| crystal | system | method | remark | result |
|---|---|---|---|---|
| monoclinic hafnium oxide | Ag_i defect, charge +2, spin 1/2, about Ci symmetry, nucleus: Hf with 7 O at 2.03 to 2.25 Å and 1 Ag at 2.59 Å, 2.59 Å from the atom with the most spin, mean of 2 alike | PBEsol on HSE06 geometries | - | spin density integrated over the atom's Voronoi cell -0.005 electrons |
| HBr adsorbed on Ge(100)-(2×1), with one SH and one H on each dimer, and every SH on the same side of the row | coverage 0.78 per nm², intact | ωB97M-V//r2SCAN+rVV10 | not checked against measurements | ΔE_ads (negative means binding) -0.22 eV |